Computed values

CoMnS [No. 216] by DFT-LDA → net magnetic moment 1.33 μB/atom
ThCr2Si2-type Ni2CeAs2 by DFT (r2SCAN) (remark: doubtful) → net magnetic moment 0.17 μB/atom
ordered CoCd0.5Zn0.5O2 [No. 8] by DFT (PBE) (remark: not the ground state) → net magnetic moment 0.76 μB/atom
VNbCrN3 [No. 174] by LAK → net magnetic moment 0.24 μB/atom
CoAlNi [P3m1] by DFT (PBE) → net magnetic moment 0.45 μB/atom
WVO5 [No. 31], under biaxial strain of +2.4% in the (001) plane by LAK → net magnetic moment 0.14 μB/atom
V2S3Te [P3m1], on the lattice of Mo2S3Te by optB88-vdW → net magnetic moment 0.23 μB/atom
NbFeCa2O6 [No. 38] by DFT (PBE) → net magnetic moment 0.35 μB/atom